| compound | space group | case | theory | remark | result |
|---|---|---|---|---|---|
| NbTa₄ | #139 | lattice fixed to that of NbW₄ | r2SCAN | - | average DOS within approximately ±0.2 eV of the Fermi level 1.153 states/eV per atom; unscreened plasma energy averaged over polarisation directions 9.117 eV; Drude plasma frequency for light polarized in the basal plane 9.362 eV; ωp ∥ c 8.608 eV; orientation-averaged ρλ product 4.256 10⁻¹⁶ Ω m²; resistivity–mean free path product in the basal plane 4.038 10⁻¹⁶ Ω m² |
| HfSnPt₂Se₈ | #10 | uniaxial strain ∥ [100]: +1.2% | r2SCAN+D3(BJ) | - | ΔE vs. the undeformed cell 1.039 meV/atom; axial stress under uniaxial loading (tensile positive) 1.180 GPa |
| CaSnSb₂O₈ | #65 | - | MACE-MPA-0 (machine-learned potential) | - | softest optical mode frequency at q = 0 (negative if unstable) 99.67 1/cm |
| TiNi₄Cu | #216 | - | LDA (VWN) | doubtful | average DOS within approximately ±0.2 eV of the Fermi level 0.630 states/eV per atom |
| B₂Al₂P₃Sb | #160 | - | mBEEF | - | average DOS within approximately ±0.2 eV of the Fermi level 0.164 states/eV per atom |
| ZrRuCu₂ | #123 | - | PBEsol | - | bulk resistivity at room temperature 13.3 μΩ-cm |
| Sr2SnAgN | P4/mmm | - | HSE06 | - | stiffness matrix element C33 110.3 GPa; stiffness matrix element C44 27.93 GPa; Poisson's ratio (Voigt–Reuss–Hill average) 0.249; polycrystalline longitudinal sound velocity 4.014 km/s; transverse acoustic velocity vT in polycrystalline form 2.319 km/s; Debye temperature from elastic constants 262.8 K |
| In₃AlP₃Sb | #160 | lattice fixed to that of In₃AlAs₃Sb | r2SCAN | without LO-TO splitting | ω_max(Γ) 327 1/cm |
| YScIn₂N₄ | #65 | - | HSE06 | - | calculated energy gap 0.96 eV |
| kiddcreekite (Cu₆SnWS₈) | - | - | PET-MAD-S 1.6 (machine-learned potential) | - | Poisson's ratio (Voigt–Reuss–Hill average) 0.324; polycrystalline longitudinal sound velocity 4.327 km/s; transverse acoustic velocity vT in polycrystalline form 2.210 km/s; Debye temperature from elastic constants 273.0 K |
| ScYAl₂N₄ | #10 | - | PBEsol | without LO-TO splitting | ω_max(Γ) 676 1/cm |
| K2Cd2SSe2 | C2/m | - | PBEsol | - | formation energy from the elements -0.88 eV/atom |